{"compound": "initially bare Cu(110), after adsorbing 1.4 N per nm²", "system": "removal of one surface atom as Cu(g), 0.72 nm² cell", "method": "rev-vdW-DF2//r²SCAN+rVV10", "remark": "not checked against measurements; an upper bound", "removal energy (at the easiest site found, with any ligands taken from the surface) [eV]": 4.00}
{"compound": "rearranged form of amorphous SiO2 with free OH, after adsorbing 2.8 HF per nm²", "system": "removal of one surface atom as H2O(g), 1.45 nm² cell", "method": "r²SCAN+rVV10", "remark": "not checked against measurements; a rebuilt layer, which a real surface needn't reach; an upper bound; one patch of a glass that a learned potential made", "removal energy (at the easiest site found, with any ligands taken from the surface) [eV]": 0.59}
{"compound": "H-passivated Si(111) (one H per top Si atom) in which 5.2 H/nm² have been swapped for Br", "system": "removal of one surface atom as SiBr2(g), 1.15 nm² cell", "method": "RPBE//r²SCAN+rVV10", "remark": "not checked against measurements; an upper bound", "removal energy (at the easiest site found, with any ligands taken from the surface) [eV]": 4.27}
{"compound": "hydroxylated (001)-oriented monoclinic HfO2 with 7.6 bridging OH nm⁻², plus 3.8 adsorbed HF nm⁻²", "system": "removal of one surface atom as HfF4(g), 1.05 nm² cell", "method": "HSE06//r²SCAN+rVV10", "remark": "not checked against measurements; an upper bound", "removal energy (at the easiest site found, with any ligands taken from the surface) [eV]": 5.17}